HfSiGe2O8 [Cmmm] by r2SCAN meta-GGA → density 6.838 g/cm³, mean distance to the nearest neighbour 1.861 Å, lattice constant a 6.208 Å, lattice constant b 6.395 Å, lattice constant c 5.870 Å, mean distance from the Si site to its 6 nearest neighbours 1.813 Å
Nb2O5 [Ama2] by DFT (PBEsol) → density 2.777 g/cm³, mean distance to the nearest neighbour 1.800 Å, lattice constant a 9.791 Å, lattice constant b 8.039 Å, lattice constant c 8.077 Å, mean distance from Nb to its nearest neighbour 1.770 Å [measured: Nb2O5 (monoclinic): density = 4.6 g/cm³]